Crystal & System & Theory & Remark & Result \\
\hline
wet-etch step in which aqueous OH⁻ breaks the Si-O bond of the SiO$_2$ cluster model Si(OH)$_2$F-OSi(OH)$_3$ & extra explicit waters: 4, etchant: 1 M, mechanism: associative & ωB97M-V/SMD//B3LYP-D4 & this method missed its lab check & gas-phase electronic contribution to ΔG‡ at 25 °C 74.9 kJ/mol; continuum solvation term of the activation Gibbs energy ΔG‡ at 25 °C -36.4 kJ/mol; ZPE correction to the activation free energy at 25 °C -4.1 kJ/mol; finite-temperature enthalpy correction to the Gibbs free energy barrier (without ZPVE) at 25 °C -0.3 kJ/mol; −TΔS‡ at 25 °C 1.9 kJ/mol \\
the aqueous equilibrium [SiF2(OH)3]⁻ ⇌ [SiO2F2]²⁻ + H2O + H⁺ & - & ωB97M-V/C-PCM//B3LYP-D4 with no outer waters and a literature proton hydration energy & the same calculation in ωB97M-V/SMD missed its lab check & pKa value at 25 °C 30.0 \\